RuKCsI6 (F-43m, #216), 1 + 1 superlattice by HSE12s -> net magnetic moment μ 0.2 Bohr magnetons per atom
Au2Cr3V3 (R32, #155), 1 + 1 superlattice by DFT (PBEsol) (remark: doubtful) -> net magnetic moment μ 0.1 Bohr magnetons per atom